Simulation summary

Compound; Symmetry; Case; Theory; Remark; Formation energy [eV]
Ga7AlAs7Sb; No. 160; neutral antisite antimony on the arsenic sublattice (site 3 of 7), 48 atoms per supercell, pure elements as reference; r2SCAN+rVV10; doubtful: it includes the strain energy of another functional's geometry; 0.82
Mo3S5Se; No. 156; neutral antisite sulfur on the selenium sublattice, 36 atoms per supercell, pure elements as reference; TM; doubtful: it includes the strain energy of another functional's geometry; -0.44
ordered Hf2.5Ti2.5Ge3; No. 38; neutral germanium vacancy (site 3 of 4), 32 atoms per supercell, pure elements as reference; rev-vdW-DF2; doubtful: it includes the strain energy of another functional's geometry; 3.90
LaZrGe; No. 139; neutral lanthanum vacancy, 30 atoms per supercell, pure elements as reference; PET-OMAD-S (machine-learned potential); -; 2.61
TaPd6Bi; No. 123; neutral palladium vacancy (next to 8 Pd and 4 Ta), 32 atoms per supercell, pure elements as reference; HSE06; doubtful: it includes the strain energy of another functional's geometry; 2.08
Pb2Bi2S3Po2; No. 164; neutral helium in an interstitial position, 36 atoms per supercell, pure elements as reference; r2SCAN+rVV10; -; 0.44
Ca2AuCu3Ge4; No. 115; neutral calcium vacancy, 30 atoms per supercell, pure elements as reference; HSE06; doubtful: it includes the strain energy of another functional's geometry; 3.61
CsNiC2N2Br; No. 139; neutral antisite nickel on the bromine sublattice, 28 atoms per supercell, pure elements as reference; r2SCAN+rVV10; -; 5.48
SrPtSb; P-6m2; neutral Sb vacancy, 24-atom cell, from the pure elements; PBEsol; -; 3.10
YNbSn; No. 129; neutral tin vacancy, 24 atoms per supercell, pure elements as reference; PET-OMat-S (machine-learned potential); -; 3.38
YScN2; No. 25; neutral antisite scandium on the yttrium sublattice (site 3 of 4), 32 atoms per supercell, pure elements as reference; LDA; doubtful: it includes the strain energy of another functional's geometry; -0.04
Zr6Al2P; No. 189; neutral zirconium self-interstitial, 27 atoms per supercell, pure elements as reference; r²SCAN; -; 2.47
Ti6CoSe2; No. 157; neutral antisite cobalt on the selenium sublattice, 27 atoms per supercell, pure elements as reference; PET-OMat-S (machine-learned potential); -; 2.19
CaTiIr2Ge; No. 119; neutral antisite titanium on the calcium sublattice, 25 atoms per supercell, pure elements as reference; PBEsol; -; 1.06
Sc2Zr2BiAs; I4mm; neutral Bi vacancy, 30-atom cell, from the pure elements; r2SCAN+SOC; -; 3.58
IrRh; No. 59; neutral iridium vacancy, 32-site supercell, μ_Ir at the Ir-rich limit; r2SCAN+SOC; doubtful: it includes the strain energy of another functional's geometry; 1.87
Nb4SiC2; No. 63; neutral niobium vacancy (16-fold site), 42 atoms per supercell, pure elements as reference; PET-OMat-S (machine-learned potential); -; 3.04
MgAu8Al2; No. 2; neutral antisite aluminum on the gold sublattice (13-fold site), 33 atoms per supercell, pure elements as reference; r²SCAN; -; -0.17
Ag5Al4; I4/mmm; neutral Al vacancy, 27-atom cell, Al-rich; r²SCAN; -; 0.11
MgIrZn; No. 12; neutral antisite zinc on the magnesium sublattice, 36 atoms per supercell, pure elements as reference; r²SCAN; -; 0.81
Sr3Al2Hf3O12; No. 146; neutral aluminum vacancy (site 2 of 2), 40 atoms per supercell, pure elements as reference; MACE-MPA-0 (machine-learned potential); -; 8.34
RhZn7; No. 225; neutral carbon in an interstitial position, 32-site supercell, μ_Zn at the Zn-rich limit; WC; doubtful: it includes the strain energy of another functional's geometry; 2.76
CsFeS2O8; No. 147; neutral sulfur vacancy, 36 atoms per supercell, pure elements as reference; optPBE-vdW; "not the ground state; doubtful: it includes the strain energy of another functional's geometry"; 7.85
BaCu2In; No. 166; neutral barium vacancy, 32 atoms per supercell, pure elements as reference; r²SCAN; -; 2.50
WMo5Ir4Pt2; No. 25; neutral molybdenum vacancy (site 3 of 5), 48 atoms per supercell, pure elements as reference; SevenNet-l3i5 (machine-learned potential); -; 1.70
MgZn7O8; C2; neutral Zn vacancy (site 3 of 4), 32-atom cell, from the pure elements; r²SCAN; -; 6.18
Ba3In3Ga2; No. 194; neutral antisite indium on the gallium sublattice, 32 atoms per supercell, pure elements as reference; PBEsol; -; -0.06
Zr4ZnO2; No. 11; neutral zinc self-interstitial, 28 atoms per supercell, pure elements as reference; PBEsol; -; 3.98
TiTe2; P63mc; neutral Te vacancy (site 2 of 2), 24-atom cell, Te-rich; LDA; doubtful: it includes the strain energy of another functional's geometry; 2.58
LaAlGeO5; No. 15; neutral oxygen vacancy (next to 2 Al), 32 atoms per supercell, pure elements as reference; LDA; doubtful: it includes the strain energy of another functional's geometry; 7.09
CsKCdSn; No. 38; neutral tin vacancy (site 1 of 2), 32 atoms per supercell, pure elements as reference; LDA; doubtful: it includes the strain energy of another functional's geometry; 1.57
HfPt3Se8; No. 164; neutral selenium vacancy (site 4 of 4), 36 atoms per supercell, pure elements as reference; SOGGA; doubtful: it includes the strain energy of another functional's geometry; 2.00